Simulation summary

Q: What does r2SCAN+D3(BJ) give for a (110)-oriented CdAg2Li surface [Fm-3m] (9.4 Å slab) (remark: doubtful)?
A: The mean density of states in a window of roughly ±0.2 eV centred on EF is 0.388 states/eV per atom.

Q: What does GGA-PBEsol give for CaZn2Sb2 [P-3m1] (remark: doubtful)?
A: The mean density of states in a window of roughly ±0.2 eV centred on EF is 0.045 states/eV per atom.

Task: estimate the GGA-PBEsol result for a (110)-oriented Fe2MnSi surface [Fm-3m] (7.7 Å slab) (remark: doubtful).
Answer: mean density of states in a window of roughly ±0.2 eV centred on EF 0.941 states/eV per atom, DOS spin polarization near EF 41.41 % and maximum atom-resolved spin moment 2.524 μB

Task: estimate the GGA-PBE result for a (11-20)-oriented Sn2AuNi surface [P-3m1] (4.2 Å slab).
Answer: mean density of states in a window of roughly ±0.2 eV centred on EF 0.432 states/eV per atom

Q: What does GGA-PBEsol give for a (10-10)-oriented Co2Rh surface [P-3m1] (6.7 Å slab)?
A: The mean density of states in a window of roughly ±0.2 eV centred on EF is 1.326 states/eV per atom, the DOS spin polarization near EF is -30.07 % and the maximum atom-resolved spin moment is 1.887 μB.

Task: estimate the r²SCAN result for NiRu [R-3m].
Answer: mean density of states in a window of roughly ±0.2 eV centred on EF 1.223 states/eV per atom and Fermi velocity averaged over the Fermi surface 3.964 10⁵ m/s

Q: What does LDA give for a (110)-oriented Al7Co surface [P2/m] (12.1 Å slab) (remark: doubtful)?
A: The mean density of states in a window of roughly ±0.2 eV centred on EF is 0.497 states/eV per atom.

Task: estimate the LDA result for a (100)-oriented Ca5Ba2 surface [C2/m] (13.1 Å slab).
Answer: mean density of states in a window of roughly ±0.2 eV centred on EF 1.279 states/eV per atom

Q: What does GGA-PBE give for the (010) surface of Ti5CN4 [Immm] (8.5 Å film)?
A: The mean density of states in a window of roughly ±0.2 eV centred on EF is 0.375 states/eV per atom.

Q: What does GGA-PBE give for ordered FeSe0.5Te0.5 [P-6m2]?
A: The mean density of states in a window of roughly ±0.2 eV centred on EF is 1.010 states/eV per atom, the DOS spin polarization near EF is -27.71 % and the maximum atom-resolved spin moment is 1.657 μB.

Q: What does GGA-PBE give for R8 Ge [R-3]?
A: The mean density of states in a window of roughly ±0.2 eV centred on EF is 0.116 states/eV per atom.

Task: estimate the WC result for the (010) surface of TaVH [Cm] (8.0 Å film).
Answer: mean density of states in a window of roughly ±0.2 eV centred on EF 0.820 states/eV per atom

Q: What does r²SCAN give for a (101)-oriented NiZr2 surface [I4/mcm] (4.0 Å slab)?
A: The mean density of states in a window of roughly ±0.2 eV centred on EF is 1.122 states/eV per atom.

Task: estimate the GGA-PBEsol result for a (010)-oriented PdTiSi2 surface [P2_1/m] (5.3 Å slab).
Answer: mean density of states in a window of roughly ±0.2 eV centred on EF 0.642 states/eV per atom

Task: estimate the GGA-PBEsol result for a nanosheet of TaZrHfS6 [Cm] (2 ML).
Answer: mean density of states in a window of roughly ±0.2 eV centred on EF 0.308 states/eV per atom

Task: estimate the WC result for a (10-11)-oriented hexagonal close-packed Y surface (13.6 Å slab).
Answer: mean density of states in a window of roughly ±0.2 eV centred on EF 2.127 states/eV per atom